trigonal MnNi2O6 (manganese nickel oxide) (P-31m) by r²SCAN+rVV10 => formation energy -1.3 eV per atom